r2SCAN+rVV10 gives neutral Cr_Ir (site 1 of 2) in Ti-Cr-Ir compound TiCrIr6 (P-6m2, #187) (24-atom cell) (remark: doubtful: the cells may be in different spin or electronic states, so their differences needn't come from the stated change) an electronic DOS in a window of about ±0.4 eV centered on the Fermi energy of 0.644 states/eV per atom and a net magnetic moment of the simulation cell (spin only) of 4.722 μ_B.
PBEsol gives CuPd15Ag20 (Cm) an electronic DOS in a window of about ±0.4 eV centered on the Fermi energy of 0.452 states/eV per atom.
r2SCAN gives Mg replacing Ag in Co<sub>2</sub>AgAl (P-6m2, hexagonal) (1 in 9) an electronic DOS in a window of about ±0.4 eV centered on the Fermi energy of 0.558 states/eV per atom.
optB88-vdW gives Zr<sub>8</sub>Ti<sub>15</sub>VMo<sub>8</sub> (I4mm, tetragonal) an electronic DOS in a window of about ±0.4 eV centered on the Fermi energy of 1.432 states/eV per atom.